Q: What does DFT (PBE) give for YSc2Al2N5 (space group Immm) (remark: doubtful: the cell and its end members may not have kept one structure)?
A: The mixing enthalpy with respect to Immm YSc4N5 and Immm YAl4N5 is 105.5 meV per atom.